Calculated properties

vdW-DF-cx gives CdHg5Te6 (space group P31m) (remark: doubtful: it includes the strain energy of another functional's geometry) a mixing enthalpy with respect to P63mc HgTe and P63mc CdTe of 2.006 meV atom⁻¹.